DFT results

| formula | space group | method | result |
|---|---|---|---|
| MgCdS2 | P-4m2 | r2SCAN | highest linear electro-optical (Pockels) coefficient 2.11 pm/V; max. electro-optic FOM (n³r) 20.4 pm/V; maximum n³r/ε with ε along the applied field 2.70 pm/V |
| Ba3Al2Sn2 | Immm | r2SCAN | root-mean-square displacement of barium atoms along a at 298 K 0.111 Å; root-mean-square displacement of barium atoms along b at 298 K 0.110 Å; rms vibrational amplitude of barium in the c direction at 298 K 0.116 Å; root-mean-square displacement of aluminum atoms along a at 298 K 0.100 Å; root-mean-square displacement of aluminum atoms along b at 298 K 0.141 Å; rms vibrational amplitude of aluminum in the c direction at 298 K 0.101 Å |